Relaxed structures from a DFT study of S on C's site next to interstitial C in SiC (P63mc)

They can include metastable forms and reference structures, such as a clean host or a free molecule. Learned potentials proposed many of the starting structures, and made any amorphous part.

A periodic cell (C80SSi80, charge -1, net moment 1 μB), relaxed in HSE06:
161
Lattice="-6.1558 10.6622 0 7.6948 -2.6655 -10.0772 -12.3116 -5.3311 0" pbc="T T T"
Si 4.636 -2.584 -10.076
Si -6.216 -0.054 -10.059
Si -3.086 0.007 -10.076
Si 4.62 2.65 -10.074
Si -1.407 2.675 -10.065
Si 1.588 2.665 -10.074
Si 3.063 5.315 -10.076
Si -7.836 2.623 -10.045
Si -5.215 2.269 -9.818
C -6.156 -5.324 -8.188
C -3.078 -5.333 -8.193
C -7.703 -2.681 -8.183
C -4.616 -2.667 -8.188
C -1.536 -2.664 -8.192
C 1.536 -2.652 -8.19
C 4.612 -2.647 -8.186
C -9.245 -0.011 -8.179
C -6.182 -0.047 -8.162
C -3.081 -0.004 -8.189
C -0.005 0.005 -8.189
C 3.073 0.003 -8.185
C -7.75 2.648 -8.158
C -10.796 2.662 -8.187
C -1.536 2.665 -8.185
C 1.543 2.661 -8.181
C -6.152 5.323 -8.201
C -3.059 5.34 -8.204
C 0 5.333 -8.191
C -4.659 2.608 -8.068
Si -4.618 -6.222 -7.564
Si -6.155 -3.553 -7.552
Si -3.074 -3.555 -7.569
Si 0.002 -3.559 -7.569
Si -4.626 -0.893 -7.556
Si -1.541 -0.89 -7.559
Si 1.533 -0.884 -7.555
Si 4.616 -0.878 -7.551
Si -3.084 1.768 -7.554
Si -7.695 4.428 -7.572
Si -4.612 4.424 -7.597
Si -1.535 4.445 -7.564
Si 1.533 4.437 -7.551
Si -3.081 7.119 -7.562
Si -0.014 7.111 -7.556
Si -7.711 -0.914 -7.538
Si -6.218 1.734 -7.521
Si -9.267 1.767 -7.537
Si 0.001 1.776 -7.549
Si 3.076 1.772 -7.545
C -7.694 -6.217 -5.659
C -9.232 -3.558 -5.651
C -6.151 -3.556 -5.657
C -3.074 -3.554 -5.677
C -10.778 -0.893 -5.655
C -4.616 -0.876 -5.669
C -1.539 -0.889 -5.665
C 1.534 -0.889 -5.665
C -12.318 1.778 -5.66
C -3.069 1.777 -5.66
C 0.003 1.776 -5.656
C -10.764 4.438 -5.673
C -7.676 4.43 -5.687
C -4.609 4.442 -5.686
C -1.536 4.444 -5.667
C -6.157 7.105 -5.673
C -3.081 7.109 -5.669
C -7.704 -0.901 -5.645
C -9.248 1.766 -5.648
C -6.182 1.761 -5.632
Si -4.611 -2.648 -5.057
Si -4.623 2.663 -5.056
Si -9.207 5.319 -5.08
Si -6.144 5.324 -5.056
Si -6.145 -5.34 -5.033
Si -10.77 -2.669 -5.028
Si -7.69 -2.675 -5.018
Si -1.538 -2.668 -5.045
Si -9.239 -0.007 -5.025
Si -6.163 -0.005 -5.026
Si -3.076 0.007 -5.041
Si -0.003 -0.001 -5.037
Si 3.073 -0.005 -5.033
Si -10.777 2.665 -5.034
Si -7.704 2.661 -5.032
Si -1.537 2.669 -5.038
Si -3.079 5.329 -5.05
Si -0.002 5.333 -5.035
Si -4.622 7.994 -5.046
Si -1.545 7.998 -5.037
C -9.244 -5.342 -3.159
C -4.598 -2.622 -3.187
C -3.072 0.022 -3.157
C -0.006 0.002 -3.151
C -13.858 2.664 -3.152
C -4.614 2.673 -3.16
C -1.532 2.679 -3.151
C -9.17 5.314 -3.219
C -6.136 5.329 -3.165
C -3.072 5.332 -3.16
C -7.689 8 -3.152
C -4.623 7.992 -3.16
C -10.768 -2.666 -3.14
C -7.683 -2.673 -3.128
C -12.307 0.006 -3.147
C -9.232 -0.003 -3.141
C -6.154 0.005 -3.148
C -10.769 2.666 -3.147
C -7.695 2.669 -3.146
C -12.27 5.321 -3.146
Si -10.651 6.265 -2.618
Si -7.703 -4.459 -2.493
Si -10.779 -4.447 -2.509
Si -12.305 -1.769 -2.514
Si -9.225 -1.78 -2.504
Si -6.143 -1.769 -2.507
Si -3.059 -1.746 -2.521
Si -13.851 0.887 -2.516
Si -10.767 0.893 -2.512
Si -7.693 0.893 -2.518
Si -4.617 0.9 -2.523
Si -1.538 0.906 -2.519
Si -15.401 3.549 -2.521
Si -12.313 3.547 -2.514
Si -9.23 3.565 -2.529
Si -6.152 3.558 -2.525
Si -3.077 3.559 -2.523
Si -7.665 6.218 -2.527
Si -4.607 6.217 -2.524
Si -6.153 8.888 -2.52
C -10.225 6.488 -0.802
C -10.861 -4.44 -0.621
C -12.305 -1.757 -0.623
C -9.239 -1.757 -0.617
C -6.134 -1.665 -0.625
C -2.987 -1.64 -0.631
C -13.867 0.85 -0.623
C -10.767 0.898 -0.62
C -7.71 0.92 -0.624
C -4.615 0.926 -0.627
C -1.542 0.942 -0.627
C -12.358 3.416 -0.639
C -15.434 3.522 -0.632
C -9.242 3.581 -0.629
C -6.155 3.561 -0.626
C -3.081 3.556 -0.627
C -14.149 6.23 -0.631
C -7.589 6.229 -0.628
C -4.591 6.21 -0.626
S -11.92 6.425 -0.629
C -6.149 8.896 -0.625
Si -10.775 -2.664 -0.004
Si -7.692 -2.657 -0.008
Si -13.842 -2.636 -0.001
Si -12.308 0.01 -0.001
Si -9.237 0.01 -0.003
Si -0.044 0.01 0
Si -6.161 0.063 -0.005
Si -7.704 2.683 -0.004
Si -4.617 2.681 0
Si -7.674 8.016 -0.007
Si -10.652 8.166 -0.002

A periodic cell (C80SSi80, charge +1, net moment 1 μB), relaxed in HSE06:
161
Lattice="-6.1558 10.6622 0 7.6948 -2.6655 -10.0772 -12.3116 -5.3311 0" pbc="T T T"
Si -4.605 -7.979 -10.075
Si -3.084 -5.319 -10.073
Si -0.02 -5.324 -10.063
Si -4.61 -2.655 -10.074
Si -6.18 -0.052 -10.069
Si -9.201 -0.003 -10.067
Si -3.072 -0.011 -10.068
Si 0.026 -0.021 -10.075
Si -7.735 2.658 -10.073
Si 1.578 2.668 -10.075
Si 4.701 -2.542 -10.001
Si -4.872 2.497 -9.973
Si -1.308 2.545 -9.985
Si 0.108 5.368 -9.996
C -3.054 5.354 -8.307
C -6.158 -5.323 -8.192
C -3.078 -5.327 -8.184
C -7.706 -2.666 -8.198
C -4.619 -2.66 -8.183
C -1.536 -2.662 -8.191
C 1.539 -2.664 -8.195
C -9.223 -0.004 -8.177
C -6.159 -0.009 -8.18
C -3.073 0.001 -8.188
C 0.005 0.001 -8.187
C 3.073 0.004 -8.194
C -4.641 2.648 -8.158
C -10.77 2.67 -8.187
C -7.702 2.66 -8.185
C -1.524 2.662 -8.166
C 1.542 2.667 -8.186
C -6.161 5.329 -8.19
C 4.629 -2.625 -8.143
C 0.043 5.328 -8.139
Si -4.62 -6.214 -7.565
Si -6.173 -3.555 -7.578
Si 0.003 -3.553 -7.562
Si -3.074 -3.548 -7.56
Si -4.614 -0.886 -7.553
Si -1.532 -0.89 -7.555
Si 1.542 -0.893 -7.557
Si -9.24 1.774 -7.55
Si -3.078 1.767 -7.552
Si 3.074 1.772 -7.558
Si -7.695 4.439 -7.561
Si -4.592 4.47 -7.604
Si -1.539 4.476 -7.589
Si -3.069 7.104 -7.587
Si -7.696 -0.898 -7.547
Si 4.607 -0.869 -7.546
Si -6.185 1.76 -7.521
Si 0.023 1.768 -7.529
Si 1.56 4.436 -7.527
Si 0.007 7.121 -7.543
C -7.729 -6.231 -5.669
C -9.257 -3.564 -5.668
C -6.202 -3.576 -5.705
C -3.077 -3.545 -5.658
C -7.697 -0.897 -5.654
C -4.61 -0.882 -5.656
C -1.534 -0.883 -5.664
C 1.53 -0.894 -5.665
C -12.31 1.782 -5.655
C -9.238 1.775 -5.656
C -3.078 1.782 -5.669
C -0.003 1.778 -5.651
C -10.782 4.444 -5.668
C -7.691 4.436 -5.672
C -4.613 4.442 -5.692
C -1.542 4.452 -5.687
C -6.158 7.107 -5.67
C -3.083 7.096 -5.686
C -10.766 -0.894 -5.643
C -6.165 1.769 -5.647
Si -6.202 -5.359 -5.092
Si -4.666 -2.68 -5.117
Si -9.224 5.329 -5.079
Si -6.152 5.331 -5.053
Si -3.082 5.327 -5.055
Si -4.612 7.988 -5.053
Si -1.554 7.981 -5.052
Si -7.728 -2.679 -5.048
Si -1.529 -2.651 -5.037
Si -9.233 -0.003 -5.028
Si -6.157 -0.009 -5.033
Si -3.061 0.007 -5.034
Si 0.002 0 -5.031
Si 3.058 -0.006 -5.039
Si -10.775 2.666 -5.038
Si -7.7 2.663 -5.038
Si -4.619 2.668 -5.046
Si -1.541 2.683 -5.049
Si 1.531 2.665 -5.026
Si -0.001 5.333 -5.044
C -4.99 -2.862 -3.305
C -7.814 -2.688 -3.16
C -12.31 0.013 -3.154
C -6.151 -0.017 -3.152
C -3.005 0.096 -3.156
C -13.871 2.622 -3.161
C -7.695 2.667 -3.152
C -4.624 2.656 -3.154
C -1.53 2.717 -3.163
C -12.421 5.209 -3.199
C -9.235 5.336 -3.182
C -6.168 5.334 -3.157
C -3.091 5.318 -3.163
C -7.588 8.022 -3.15
C -4.579 7.986 -3.163
C -9.26 -5.348 -3.15
C -10.809 -2.662 -3.143
C -9.236 0.001 -3.142
C 0.012 0.011 -3.141
C -10.771 2.667 -3.142
Si -10.888 6.078 -2.82
Si -7.741 -4.463 -2.535
Si -10.777 -4.434 -2.514
Si -9.292 -1.777 -2.514
Si -6.317 -1.785 -2.535
Si -12.318 -1.75 -2.518
Si -13.867 0.863 -2.527
Si -10.771 0.89 -2.519
Si -7.692 0.888 -2.521
Si -4.597 0.872 -2.509
Si -1.493 0.973 -2.52
Si -15.379 3.538 -2.523
Si -12.351 3.481 -2.534
Si -9.228 3.549 -2.53
Si -6.154 3.556 -2.526
Si -3.088 3.553 -2.526
Si -4.616 6.216 -2.53
Si -7.694 6.255 -2.522
Si -6.069 8.892 -2.516
Si -2.697 -1.541 -2.347
C -4.183 -2.413 -2.231
C -10.774 -4.428 -0.621
C -9.248 -1.775 -0.622
C -12.3 -1.747 -0.623
C -6.244 -1.733 -0.644
C -13.858 0.864 -0.628
C -10.767 0.896 -0.624
C -7.695 0.897 -0.629
C -4.596 0.883 -0.613
C -1.487 0.968 -0.626
C -15.371 3.548 -0.623
C -12.338 3.492 -0.628
C -9.211 3.534 -0.628
C -6.151 3.559 -0.628
C -3.079 3.554 -0.63
S -10.82 6.143 -0.636
C -13.888 6.212 -0.626
C -4.603 6.224 -0.632
C -7.662 6.251 -0.615
C -6.083 8.897 -0.619
C -8.95 9.083 -0.461
Si -10.662 8.31 -0.291
Si -13.831 -2.621 0.001
Si -9.232 0.001 -0.001
Si -6.167 0.02 -0.001
Si -4.611 2.666 -0.003
Si -3.082 5.32 -0.005

A periodic cell (C80SSi80, charge +2), relaxed in HSE06:
161
Lattice="-6.1558 10.6622 0 7.6948 -2.6655 -10.0772 -12.3116 -5.3311 0" pbc="T T T"
Si -3.089 -5.336 -10.056
Si 0.001 -5.318 -10.067
Si 1.545 -2.663 -10.066
Si -9.227 0.002 -10.074
Si -6.161 0.01 -10.072
Si -3.082 0.015 -10.073
Si -0.004 0.004 -10.075
Si -3.066 5.326 -10.065
Si -1.542 -2.641 -10.05
C 3.061 -0.088 -8.266
C -6.141 -5.395 -8.246
C -3.082 -5.339 -8.175
C -4.57 -2.654 -8.223
C -1.53 -2.659 -8.173
C 1.537 -2.692 -8.188
C 4.62 -2.692 -8.202
C -9.225 -0.008 -8.172
C -6.157 0.001 -8.173
C -3.082 0.005 -8.186
C -0.003 -0.004 -8.186
C -10.771 2.644 -8.203
C -7.692 2.666 -8.191
C -4.621 2.672 -8.198
C -1.553 2.664 -8.194
C 1.48 2.677 -8.24
C -6.155 5.324 -8.186
C -3.071 5.321 -8.184
C 0.001 5.321 -8.195
C -7.704 -2.731 -7.972
Si -5.98 -3.665 -7.666
Si 2.871 1.634 -7.702
Si -4.602 -6.258 -7.563
Si -3.05 -3.559 -7.551
Si 0.001 -3.567 -7.552
Si -4.61 -0.881 -7.556
Si 1.513 -0.937 -7.563
Si 4.615 -0.928 -7.592
Si -9.235 1.79 -7.56
Si -6.149 1.8 -7.554
Si -3.086 1.783 -7.559
Si -0.036 1.77 -7.555
Si -7.69 4.441 -7.552
Si -4.613 4.445 -7.555
Si -1.538 4.435 -7.554
Si 1.532 4.444 -7.562
Si -3.077 7.092 -7.557
Si 0.002 7.092 -7.563
Si -1.543 -0.885 -7.55
Si -7.688 -0.832 -7.524
Si -7.732 -3.246 -6.048
C -9.445 -3.817 -5.872
C -6.03 -3.699 -5.79
C -7.698 -6.249 -5.687
C -3.086 -3.546 -5.662
C 1.492 -0.974 -5.669
C -10.751 -0.883 -5.669
C -4.63 -0.884 -5.664
C -1.544 -0.889 -5.663
C -12.308 1.765 -5.665
C -6.132 1.843 -5.661
C -3.081 1.78 -5.664
C -0.002 1.777 -5.66
C -9.255 1.854 -5.671
C -10.765 4.421 -5.673
C -1.533 4.435 -5.659
C -7.695 4.455 -5.661
C -4.606 4.46 -5.661
C -6.171 7.085 -5.662
C -3.078 7.096 -5.662
C -7.671 -0.591 -5.58
Si -10.757 -2.675 -5.05
Si 3.018 -0.13 -5.066
Si -6.134 -5.408 -5.05
Si -4.621 -2.658 -5.044
Si -1.538 -2.666 -5.041
Si -3.07 0.002 -5.043
Si -0.003 -0.012 -5.043
Si -9.313 0.15 -5.006
Si -6.069 0.118 -4.997
Si -10.79 2.683 -5.036
Si -7.694 2.696 -5.034
Si -4.594 2.702 -5.035
Si -1.539 2.661 -5.037
Si -9.236 5.334 -5.043
Si -6.155 5.328 -5.034
Si -3.069 5.33 -5.037
Si -0.003 5.324 -5.036
Si -4.637 7.946 -5.033
Si -1.54 7.968 -5.042
S -8.148 -1.96 -4.554
C -9.234 -5.322 -3.181
C -4.623 -2.658 -3.16
C -3.073 0 -3.16
C 0.009 -0.005 -3.156
C -12.316 5.347 -3.172
C -9.24 5.339 -3.158
C -7.69 7.999 -3.157
C -10.751 -2.665 -3.149
C -12.31 0.005 -3.139
C -6.137 0.037 -3.128
C -9.249 0.055 -3.113
C -13.851 2.665 -3.146
C -10.785 2.689 -3.148
C -7.696 2.682 -3.15
C -4.605 2.68 -3.144
C -1.535 2.663 -3.146
C -6.151 5.336 -3.143
C -3.072 5.333 -3.142
C -4.613 7.987 -3.141
C -7.664 -2.535 -2.975
Si -10.774 -4.442 -2.521
Si -7.695 -4.441 -2.549
Si -12.309 -1.78 -2.527
Si -3.066 -1.777 -2.53
Si -6.075 -1.714 -2.451
Si -13.856 0.888 -2.51
Si -10.791 0.927 -2.5
Si -7.691 0.922 -2.497
Si -4.591 0.905 -2.517
Si -1.531 0.878 -2.534
Si -15.389 3.553 -2.52
Si -12.322 3.564 -2.515
Si -9.238 3.568 -2.518
Si -6.154 3.561 -2.524
Si -3.068 3.562 -2.519
Si -10.772 6.227 -2.524
Si -7.699 6.224 -2.531
Si -4.609 6.215 -2.51
Si -6.151 8.88 -2.521
Si -9.306 -1.707 -2.404
C -13.857 6.242 -0.652
C -10.772 -4.441 -0.626
C -12.309 -1.78 -0.632
C -9.258 -1.755 -0.558
C -6.138 -1.768 -0.59
C -13.861 0.883 -0.588
C -10.774 0.908 -0.618
C -7.691 0.891 -0.61
C -4.608 0.867 -0.642
C -1.536 0.865 -0.647
C -6.158 3.549 -0.633
C -3.075 3.546 -0.606
C -15.389 3.559 -0.624
C -12.322 3.563 -0.621
C -9.237 3.557 -0.624
C -10.778 6.223 -0.632
C -7.707 6.222 -0.644
C -4.609 6.209 -0.59
C -9.232 8.874 -0.636
C -6.149 8.873 -0.624
Si -12.293 0.002 -0.024
Si -3.073 -0.018 -0.015
Si -4.625 2.628 -0.05
Si -1.528 2.631 -0.042
Si -15.39 5.34 -0.007
Si -12.316 5.344 -0.009
Si -9.241 5.333 -0.007
Si -6.185 5.331 -0.038
Si -3.081 5.311 0.001
Si -7.695 7.99 -0.009
Si -6.153 10.65 -0.013

A periodic cell (C80SSi80, charge +3, net moment 1 μB), relaxed in HSE06:
161
Lattice="-6.1558 10.6622 0 7.6948 -2.6655 -10.0772 -12.3116 -5.3311 0" pbc="T T T"
Si -3.098 -5.339 -10.056
Si -7.698 -2.678 -10.05
Si 1.547 -2.641 -10.056
Si -9.234 0 -10.069
Si -6.161 0.009 -10.065
Si -3.08 0.015 -10.066
Si -0.004 0.01 -10.071
Si -3.052 5.324 -10.057
Si -1.542 -2.631 -10.049
C -6.145 -5.392 -8.239
C -3.08 -5.334 -8.181
C -4.578 -2.654 -8.214
C -1.532 -2.661 -8.178
C 1.539 -2.686 -8.186
C 4.621 -2.688 -8.198
C 3.062 -0.065 -8.234
C -9.232 0.002 -8.177
C -6.155 0.014 -8.176
C -3.084 0.005 -8.183
C -0.006 -0.003 -8.183
C -10.772 2.647 -8.203
C -7.691 2.671 -8.195
C -4.619 2.678 -8.202
C -1.551 2.666 -8.191
C 1.491 2.674 -8.217
C -6.155 5.327 -8.214
C -3.069 5.326 -8.184
C 0.003 5.321 -8.189
C -7.699 -2.706 -7.943
Si 2.904 1.662 -7.651
Si -4.602 -6.256 -7.565
Si -5.996 -3.662 -7.649
Si -3.055 -3.557 -7.553
Si 0.001 -3.565 -7.559
Si -4.617 -0.877 -7.556
Si 1.513 -0.928 -7.559
Si 4.616 -0.926 -7.584
Si -9.237 1.791 -7.561
Si -6.146 1.807 -7.557
Si -3.085 1.783 -7.558
Si -0.033 1.77 -7.554
Si -7.69 4.446 -7.559
Si -1.535 4.436 -7.551
Si 1.537 4.445 -7.556
Si -4.611 4.45 -7.561
Si -3.073 7.096 -7.555
Si 0.003 7.093 -7.56
Si -1.545 -0.885 -7.55
Si -7.692 -0.797 -7.51
Si -7.709 -3.196 -5.967
C -9.403 -3.775 -5.784
C -6.007 -3.749 -5.781
C -7.696 -6.259 -5.679
C -3.081 -3.548 -5.664
C 1.494 -0.967 -5.668
C -10.744 -0.894 -5.657
C -4.644 -0.882 -5.662
C -1.549 -0.89 -5.662
C -12.304 1.76 -5.662
C -9.245 1.834 -5.67
C -3.084 1.781 -5.664
C -0.007 1.773 -5.659
C -6.125 1.862 -5.666
C -10.747 4.4 -5.676
C -1.533 4.435 -5.657
C -7.692 4.457 -5.667
C -4.605 4.468 -5.668
C -6.169 7.086 -5.669
C -3.077 7.097 -5.661
C -7.683 -0.592 -5.569
Si -6.119 -5.439 -5.066
Si -4.62 -2.665 -5.06
Si 3.024 -0.132 -5.067
Si 1.538 2.652 -5.058
Si -1.536 -2.669 -5.046
Si -3.077 0.002 -5.045
Si -0.007 -0.015 -5.043
Si -9.301 0.121 -5.007
Si -6.076 0.142 -5.008
Si -10.777 2.666 -5.042
Si -7.693 2.697 -5.039
Si -4.591 2.713 -5.038
Si -1.545 2.661 -5.038
Si -9.232 5.332 -5.047
Si -6.154 5.329 -5.036
Si -3.069 5.332 -5.037
Si -0.001 5.32 -5.034
Si -4.636 7.945 -5.038
Si -1.538 7.96 -5.041
C -7.721 -1.856 -4.888
S -7.693 -2.46 -3.278
C -9.261 -5.366 -3.177
C -10.79 -2.668 -3.161
C -4.596 -2.662 -3.165
C -3.073 0.003 -3.158
C 0.007 -0.006 -3.155
C -10.778 2.687 -3.152
C -7.697 2.682 -3.151
C -12.294 5.312 -3.177
C -9.238 5.34 -3.158
C -7.68 7.995 -3.16
C -12.316 0.005 -3.136
C -9.269 0.075 -3.125
C -6.117 0.081 -3.129
C -13.851 2.657 -3.142
C -4.602 2.7 -3.144
C -1.552 2.663 -3.146
C -6.155 5.333 -3.143
C -3.075 5.336 -3.141
C -4.623 7.973 -3.144
Si -7.701 -4.692 -2.511
Si -10.786 -4.449 -2.512
Si -12.349 -1.776 -2.523
Si -3.032 -1.773 -2.527
Si -13.863 0.883 -2.502
Si -10.809 0.945 -2.498
Si -7.693 0.931 -2.491
Si -4.57 0.946 -2.51
Si -1.532 0.881 -2.53
Si -15.407 3.507 -2.512
Si -12.309 3.529 -2.51
Si -9.235 3.569 -2.516
Si -6.157 3.565 -2.518
Si -3.074 3.574 -2.508
Si -10.761 6.222 -2.514
Si -7.695 6.222 -2.526
Si -4.615 6.205 -2.503
Si -6.149 8.877 -2.519
Si -9.491 -1.604 -2.412
Si -5.894 -1.6 -2.416
C -13.855 6.235 -0.672
C -10.775 -4.44 -0.626
C -12.313 -1.778 -0.63
C -9.258 -1.753 -0.596
C -6.132 -1.759 -0.602
C -13.862 0.885 -0.581
C -10.777 0.908 -0.618
C -7.693 0.895 -0.609
C -4.604 0.882 -0.631
C -1.536 0.87 -0.645
C -15.392 3.554 -0.622
C -12.319 3.56 -0.621
C -9.238 3.558 -0.623
C -6.158 3.551 -0.626
C -3.076 3.556 -0.594
C -10.774 6.225 -0.63
C -7.702 6.221 -0.637
C -4.609 6.208 -0.583
C -9.227 8.878 -0.634
C -6.15 8.875 -0.625
Si -7.695 -2.649 -0.017
Si -12.299 0.004 -0.014
Si -3.069 -0.012 -0.007
Si -4.624 2.646 -0.025
Si -1.534 2.634 -0.032
Si -15.406 5.331 -0.001
Si -12.299 5.337 -0.004
Si -9.233 5.332 -0.001
Si -6.179 5.33 -0.021
Si -7.69 7.99 -0.002
Si -6.159 10.649 -0.009

A periodic cell (C80SSi80, charge +2), relaxed in HSE06:
161
Lattice="-6.1558 10.6622 0 7.6948 -2.6655 -10.0772 -12.3116 -5.3311 0" pbc="T T T"
Si -3.094 -5.336 -10.056
Si 1.549 -2.647 -10.06
Si -9.231 0 -10.069
Si -6.154 0.01 -10.071
Si -3.076 0.014 -10.068
Si 0.001 0.007 -10.071
Si -7.708 2.663 -10.075
Si -3.051 5.324 -10.061
Si -7.702 -2.673 -10.044
Si -1.543 -2.634 -10.05
C -6.146 -5.376 -8.226
C -3.08 -5.336 -8.179
C -4.592 -2.658 -8.204
C -1.535 -2.661 -8.175
C 1.539 -2.691 -8.188
C 4.623 -2.689 -8.2
C 3.066 -0.077 -8.25
C -9.225 -0.001 -8.182
C -6.144 0.017 -8.186
C -3.077 0.006 -8.184
C 0 -0.004 -8.184
C -10.769 2.651 -8.198
C -7.691 2.666 -8.191
C -4.614 2.677 -8.202
C -1.544 2.665 -8.192
C 1.499 2.669 -8.225
C -6.155 5.324 -8.211
C -3.066 5.325 -8.187
C 0.006 5.322 -8.198
C -7.712 -2.699 -7.973
Si 2.918 1.651 -7.663
Si -4.606 -6.248 -7.562
Si -6.042 -3.635 -7.623
Si -3.063 -3.557 -7.553
Si -0.001 -3.568 -7.56
Si -4.61 -0.877 -7.555
Si 1.518 -0.931 -7.56
Si 4.617 -0.924 -7.584
Si -6.142 1.803 -7.556
Si -3.078 1.784 -7.558
Si -7.691 4.441 -7.558
Si -4.609 4.449 -7.562
Si -1.53 4.436 -7.554
Si 1.541 4.444 -7.562
Si -3.071 7.095 -7.556
Si 0.006 7.093 -7.561
Si -1.539 -0.884 -7.549
Si -7.676 -0.802 -7.517
Si -9.237 1.783 -7.544
Si -0.021 1.772 -7.547
Si -7.789 -3.106 -5.872
C -9.434 -3.834 -5.824
C -7.695 -6.262 -5.681
C -6.077 -3.67 -5.745
C -3.087 -3.55 -5.663
C 1.49 -0.986 -5.669
C -10.761 -0.885 -5.68
C -4.61 -0.879 -5.661
C -1.536 -0.89 -5.662
C -12.305 1.763 -5.665
C -9.254 1.811 -5.658
C -3.073 1.783 -5.664
C 0.01 1.778 -5.654
C -6.119 1.851 -5.666
C -10.764 4.422 -5.672
C -7.696 4.446 -5.666
C -1.531 4.436 -5.659
C -4.603 4.464 -5.669
C -6.173 7.076 -5.67
C -3.075 7.094 -5.663
C -7.621 -0.603 -5.612
Si -6.139 -5.403 -5.065
Si -10.72 -2.664 -5.06
Si -4.621 -2.654 -5.056
Si 3.021 -0.149 -5.076
Si -1.536 -2.669 -5.048
Si -9.253 0.034 -5.003
Si -3.059 0.005 -5.045
Si 0.004 -0.009 -5.045
Si -6.067 0.118 -5.02
Si -10.774 2.666 -5.045
Si -7.701 2.675 -5.043
Si -4.588 2.707 -5.041
Si -1.528 2.661 -5.041
Si -9.234 5.33 -5.048
Si -6.158 5.319 -5.039
Si -3.065 5.329 -5.039
Si 0.007 5.322 -5.044
Si -4.639 7.935 -5.039
Si -1.534 7.961 -5.043
C -8.17 -1.772 -4.824
S -7.681 -2.48 -3.282
C -9.255 -5.367 -3.18
C -10.773 -2.666 -3.159
C -4.579 -2.66 -3.164
C -3.061 0.005 -3.157
C 0.014 -0.004 -3.155
C -10.776 2.69 -3.153
C -7.691 2.679 -3.152
C -12.293 5.317 -3.175
C -9.234 5.338 -3.159
C -7.672 7.994 -3.161
C -12.308 0.006 -3.141
C -9.26 0.086 -3.11
C -6.112 0.07 -3.134
C -13.847 2.657 -3.144
C -4.596 2.696 -3.146
C -1.541 2.665 -3.146
C -6.151 5.33 -3.146
C -3.071 5.335 -3.143
C -4.618 7.971 -3.146
Si -7.698 -4.665 -2.512
Si -10.776 -4.444 -2.515
Si -12.332 -1.775 -2.526
Si -3.025 -1.772 -2.529
Si -13.856 0.882 -2.505
Si -10.797 0.944 -2.501
Si -7.69 0.926 -2.495
Si -4.568 0.937 -2.517
Si -1.523 0.885 -2.528
Si -15.401 3.511 -2.515
Si -12.305 3.535 -2.515
Si -9.23 3.565 -2.519
Si -6.152 3.56 -2.523
Si -3.066 3.572 -2.51
Si -10.757 6.223 -2.517
Si -7.69 6.221 -2.529
Si -4.611 6.204 -2.506
Si -6.142 8.879 -2.521
Si -9.451 -1.612 -2.421
Si -5.901 -1.618 -2.427
C -13.856 6.232 -0.664
C -10.77 -4.439 -0.625
C -12.31 -1.776 -0.629
C -9.26 -1.751 -0.589
C -6.132 -1.763 -0.604
C -13.862 0.885 -0.586
C -10.779 0.908 -0.614
C -7.689 0.893 -0.608
C -4.601 0.876 -0.639
C -1.532 0.875 -0.639
C -6.154 3.549 -0.631
C -15.388 3.554 -0.624
C -12.314 3.562 -0.625
C -9.233 3.557 -0.624
C -3.074 3.558 -0.598
C -10.77 6.224 -0.631
C -7.699 6.221 -0.641
C -4.61 6.21 -0.592
C -9.224 8.879 -0.637
C -6.147 8.877 -0.627
Si -7.698 -2.65 -0.017
Si -12.302 0.004 -0.007
Si -3.066 -0.011 -0.009
Si -4.62 2.64 -0.034
Si -1.532 2.643 -0.024
Si -12.298 5.337 -0.004
Si -9.229 5.331 -0.002
Si -6.175 5.329 -0.024
Si -7.687 7.991 -0.006
Si -6.154 10.652 -0.006
